Simulation summary

compound	space group	case	theory	remark	result
PbSe	-	sheet, -1% uniaxial strain in its plane, at right angles to a shortest lattice vector	GFN1-xTB (tight binding)	-	energy relative to the unstrained cell 0.494 meV/atom; uniaxial stress, positive in tension -0.375 N/m
cubic NaMoCs₂F₆	Fm3̄m	(111) in-plane biaxial strain of -2.4%	PET-OMat-S (machine-learned potential)	-	energy relative to the unstrained cell 4.664 meV/atom; mean in-plane stress, positive in tension -1.763 GPa
hexagonal Pb₂RbPBr₂	P6̄m2	(0001) in-plane biaxial strain of -1%	PET-MAD-S 1.6 (machine-learned potential)	-	energy relative to the unstrained cell 1.009 meV/atom; mean in-plane stress, positive in tension -0.505 GPa
orthorhombic SnAu₂Ag	Pmm2	[010] axis strained uniaxially by +1.2%	PET-OMat-S (machine-learned potential)	-	energy relative to the unstrained cell 0.643 meV/atom; uniaxial stress, positive in tension 0.776 GPa
monoclinic NiPdCo₅	Cm	(001) in-plane biaxial strain of +1%	EAM (force field)	-	energy relative to the unstrained cell 1.092 meV/atom; mean in-plane stress, positive in tension 1.465 GPa
rhombohedral B₅P₃As₂	R3m	[0001] axis strained uniaxially by -3%	PET-OMAD-S (machine-learned potential)	-	energy relative to the unstrained cell 11.41 meV/atom; uniaxial stress, positive in tension -10.08 GPa
wurtzite CdS	P63mc	+3% uniaxial strain along [11-20], other dimensions held	MACE-MPA-0+D3(BJ) (machine-learned potential)	-	energy relative to the unstrained cell 4.981 meV/atom; uniaxial stress, positive in tension 2.087 GPa
monoclinic PdTeSe	C2/m	under uniaxial strain of +1.5% in the [010] direction, other dimensions fixed	PET-OMat-S (machine-learned potential)	-	energy relative to the unstrained cell 1.785 meV/atom; uniaxial stress, positive in tension 1.675 GPa
trigonal Zn₃MgO₄	P3m1	(0001) in-plane biaxial strain of -1%	PBEsol+D3	-	energy relative to the unstrained cell 1.788 meV/atom; mean in-plane stress, positive in tension -2.258 GPa
RuVO4	Cmmm	+3% biaxial strain in the (001) plane, other dimensions held	PET-OMAD-S (machine-learned potential)	-	energy relative to the unstrained cell 31.45 meV/atom; mean in-plane stress, positive in tension 15.60 GPa
hexagonal silicon(IV) oxide	P6₂22	(0001) in-plane biaxial strain of +3%	BKS (force field)	-	energy relative to the unstrained cell 11.84 meV/atom; mean in-plane stress, positive in tension 4.574 GPa
trigonal NiMgKO₆I	P312	(0001) in-plane biaxial strain of +3.6%	CHGNet 0.3.0+D3(BJ) (machine-learned potential)	-	energy relative to the unstrained cell 21.61 meV/atom; mean in-plane stress, positive in tension 6.147 GPa
monoclinic Cr₂CuAgSe₄	Cm	+3% equibiaxial strain in (001), other strain components zero	MACE-MPA-0 (machine-learned potential)	-	energy relative to the unstrained cell 17.87 meV/atom; mean in-plane stress, positive in tension 4.295 GPa
orthorhombic PtZrSi	Pnma	[001]–[010] shear strain: +1.8%	MACE-MPA-0 (machine-learned potential)	-	energy relative to the unstrained cell 1.846 meV/atom; shear stress 1.978 GPa
zinc blende indium mononitride	-	(001) in-plane biaxial strain of -0.8%	PET-MAD-S 1.6 (machine-learned potential)	-	energy relative to the unstrained cell 0.747 meV/atom; mean in-plane stress, positive in tension -1.020 GPa
cubic SnAgCu₂	Fm3̄m	(001) in-plane biaxial strain of +2.25%	MACE-MPA-0 (machine-learned potential)	-	energy relative to the unstrained cell -0.258 meV/atom; mean in-plane stress, positive in tension 0.003 GPa
trigonal Cd₂AsCl	P3m1	-3.6% equibiaxial strain in (0001), other strain components zero	CHGNet 0.3.0 (machine-learned potential)	-	energy relative to the unstrained cell 15.72 meV/atom; mean in-plane stress, positive in tension -2.114 GPa
orthorhombic HgCdSeTe	Pmm2	(001) in-plane biaxial strain of -1%	revPBE+D3(BJ)	-	energy relative to the unstrained cell 0.626 meV/atom; mean in-plane stress, positive in tension -0.324 GPa
HfTi6C7	R-3m	-4.5% biaxial strain in the (0001) plane, other dimensions held	PET-OMat-S (machine-learned potential)	-	energy relative to the unstrained cell 86.93 meV/atom; mean in-plane stress, positive in tension -32.54 GPa
orthorhombic SnGeO₄	Cmmm	[100]–[001] shear strain: +1.5%	MACE-MPA-0 (machine-learned potential)	-	energy relative to the unstrained cell 1.068 meV/atom; shear stress 2.050 GPa
Co2AlBi	P21	-1% uniaxial strain along [010]	DFT-PBE	-	energy relative to the unstrained cell 0.624 meV/atom; uniaxial stress, positive in tension -1.316 GPa
CoAl7	Pmmm	+1.5% biaxial strain in the (001) plane	MEAM (force field)	-	energy relative to the unstrained cell 3.055 meV/atom; mean in-plane stress, positive in tension 2.126 GPa
Ge₂SSe	-	two-dimensional structure, uniaxial strain of +4% parallel to the shortest primitive vector	CHGNet 0.3.0 (machine-learned potential)	doubtful: it relaxed to a cell whose proportions differ from the given one's by over 8%	energy relative to the unstrained cell 4.462 meV/atom; uniaxial stress, positive in tension 0.766 N/m
orthorhombic Zn₂MgO₃	Imm2	(001) in-plane biaxial strain of +0.8%	DFT (LDA)	-	energy relative to the unstrained cell 0.398 meV/atom; mean in-plane stress, positive in tension 0.677 GPa
rhombohedral TlScSe₂	R3̄m	under uniaxial strain of -3.6% in the [0001] direction, other dimensions fixed	DFT-r2SCAN	-	energy relative to the unstrained cell 10.12 meV/atom; uniaxial stress, positive in tension -3.436 GPa
monoclinic CdBa₃F₈	Pm	[100] axis strained uniaxially by +2.4%	DFT-PBE	-	energy relative to the unstrained cell 1.634 meV/atom; uniaxial stress, positive in tension 1.166 GPa
rhombohedral GaIn₃S₆	R3	(0001) in-plane biaxial strain of +1.5%	MACE-MPA-0 (machine-learned potential)	-	energy relative to the unstrained cell 4.464 meV/atom; mean in-plane stress, positive in tension 2.163 GPa
tetragonal FeMn	P4/mmm	[001] axis strained uniaxially by +1.6%	MACE-MPA-0 (machine-learned potential)	-	energy relative to the unstrained cell 1.768 meV/atom; uniaxial stress, positive in tension 3.436 GPa
Sc3TaO7	C2221	-1% biaxial strain in the (001) plane	MACE-MPA-0 (machine-learned potential)	-	energy relative to the unstrained cell 1.960 meV/atom; mean in-plane stress, positive in tension -2.655 GPa
pyrophanite (MnTiO3)	R-3	-3% biaxial strain in the (0001) plane	rigid-ion Morse (force field)	-	energy relative to the unstrained cell 24.17 meV/atom; mean in-plane stress, positive in tension -11.95 GPa
carbon	-	two-dimensional structure, -1% equibiaxial in-plane strain	GFN1-xTB (tight binding)	-	energy relative to the unstrained cell 8.083 meV/atom; mean in-plane stress, positive in tension -5.077 N/m
orthorhombic Mg₃PAs	Cmme	[001] axis strained uniaxially by +2.4%	PET-OMAD-S+D3(BJ) (machine-learned potential)	-	energy relative to the unstrained cell 3.545 meV/atom; uniaxial stress, positive in tension 2.206 GPa